Computed values

## HLi [R3m], -3% (0001) biaxial strain
BEEF-vdW results
calculated band gap: 3.67 eV